Calculated properties

Compound, Space group, System, Method, Remark, Result, experiment
WVS4, P-6m2, "Bi substituting for V, 1 in 4", PBE+D3(BJ), -, electronic density of states near the Fermi level (within about 0.4 eV) 0.354 states/eV per atom; net spin magnetic moment per cell 0.001 μB; max. atomic spin moment m_s 0.000 μB, -
CaAl2PbSi (11-20) surface, P3m1, 8.7 Å film, GGA-PBEsol, -, ionisation energy 3.73 eV, -
Sc3In2N5 (110) surface, I4/mmm, 6.8 Å film, vdW-DF-C09, -, electron affinity (EA) 3.27 eV, -
LuYB8, Pmc2_1, -, MACE-MPA-0 (machine-learned potential), -, V/N 9.9 Å³ per atom, -
YScInN3, P3m1, "neutral Sc vacancy (VSc), 24-atom cell", GGA-PBEsol, doubtful, net spin magnetic moment per cell 0.972 μB, -
In6Al2Te7S, Amm2, -, rVV10, doubtful: it includes the strain energy of another functional's geometry, E_f -0.36 eV/atom, -
Mg3Zn2O5, C2/m, "Ga substituting for Zn (GaZn), 1 in 6", GGA-PBE, -, unit-cell parameter a 10.09 Å; cell parameter along the b axis 3.053 Å; c 7.465 Å; mean dopant-site bond length (CN = 6) 2.119 Å; per-atom volume change ΔV/V_0 1.776 %, -
TiSnSe4, P3m1, "neutral Se vacancy (VSe) (site 2 of 4), 24-atom cell, from the pure elements", rVV10, doubtful, E_f 0.98 eV, -
In4Se3S, Cm, -, HSE06@PBE, -, computed band gap E_g 1.00 eV, -
IrPd3 (10-10) surface, P-3m1, 9.4 Å film, PET-OMat-S (machine-learned potential), -, surface formation energy 1.44 J/m², -
GaP (gallium phosphide), -, -, GFN1-xTB (tight binding), -, polycrystalline longitudinal sound velocity 5.661 km/s; polycrystalline transverse sound velocity 3.163 km/s; Debye temperature from elastic wave velocities 370.9 K, "longitudinal speed of sound = 6.3 km/s, transverse speed of sound = 3.75 km/s, Debye temperature = 446 K (sphalerite)"
PtCdAl4 (11-20) surface, R-3m, 6.4 Å film, GGA-PBEsol, -, average nearest-neighbor distance 2.558 Å; slab thickness between the outermost nuclei 4.822 Å; closest atom–atom distance 2.488 Å, -
CuRu3 (111) surface, Pm-3m, 8.6 Å film, vdW-DF-cx, -, work function 4.98 eV, -
Pd2PtAu2Ag, Amm2, -, WC, -, electronic density of states near the Fermi level (within about 0.4 eV) 0.597 states/eV per atom, -
LaB5C, P4mm, "(110) surface, 11.8 Å film", r2SCAN+SOC, -, work function 4.50 eV, -
Pb2Ge2SSe2Te, -, nanosheet, r2SCAN meta-GGA, doubtful: it includes the strain energy of another functional's geometry, mixing energy relative to isostructural Pb4SSe2Te and Ge4SSe2Te sheets 55.15 meV per atom, -
Sr2CaF6, P-3m1, -, DFT-LDA, -, bulk elastic modulus 91 GPa, -
AlAs (aluminum arsenide), Cmc2_1, "Hg substituting for Al (HgAl), under -1% of biaxial strain in the (10-10) plane, 1 in 16", GGA-PBEsol, -, unit-cell parameter a 3.971 Å; cell parameter along the b axis 7.043 Å; c 6.527 Å; mean dopant-site bond length (CN = 4) 2.592 Å; per-atom volume change ΔV/V_0 0.792 %, -
TiNbRu4Al2 (10-10) surface, R-3m, 5.0 Å film, GGA-PBEsol, -, computed band gap E_g 0.00 eV, -
Janus PtSSe, P3m1, "sheet, 3 layers", GGA-PBEsol, doubtful, work function 4.44 eV, -
Ga4AsSb3, Amm2, -, PBE+D3(BJ), -, computed E_gap (HOMO-LUMO) 0.018 eV, -
Ga5Al3N3Sb4As, P3m1, -, SevenNet-0 (machine-learned potential), doubtful: the cell and its end members may not have kept one structure, mixing energy relative to Ga5Al3N3As5 and Ga5Al3N3Sb5 in the P3m1 structure -2.645 meV per atom, -
TiPt3Si4, Pm, "As substituting for Si (site 1 of 4), 1 in 16", SevenNet-l3i5 (machine-learned potential), -, substitution energy 0.09 eV, -
Hf4Al3, Cmmm, "Ga substituting for Al (GaAl), 1 in 12", MACE-MPA-0 (machine-learned potential), -, substitution energy -0.14 eV, -
SnZnSeTe, R3m, "(11-20) surface, 4.1 Å film", GGA-PBE, -, ionisation energy 5.14 eV, -
AlCl3, C2/m, -, TPSS, -, computed direct band gap 5.523 eV, -
HfTiSiGe, Pm, "As substituting for Ge (9-fold site), 12.5% As", GGA-PBEsol, -, unit-cell parameter a 5.149 Å; cell parameter along the b axis 3.752 Å; c 6.721 Å; mean dopant-site bond length (CN = 9) 2.707 Å; per-atom volume change ΔV/V_0 0.016 %, -
HfSeTe, P3m1, "nanosheet, 3 layers", r2SCAN meta-GGA, doubtful, work function 4.81 eV, -
ScInN2 (110) surface, P4/mmm, 6.8 Å film, GGA-PBE, -, work function 3.66 eV, -
SnSi2O6, C2, "V substituting for Sn, 1 in 4", GGA-PBEsol, -, net spin magnetic moment per cell 1 μB; max. atomic spin moment m_s 0.693 μB, -
Ti3AlN4, P-43m, "neutral Ti on the Al site (TiAl), 32-atom cell", r2SCAN meta-GGA, -, average displacement of first-nearest-neighbor atoms away from the defect site 0.120 Å; maximum host-atom displacement 0.120 Å, -
LaNiSi, I41md, "(100) surface, 6.3 Å film", r2SCAN meta-GGA, -, surface formation energy 1.42 J/m², -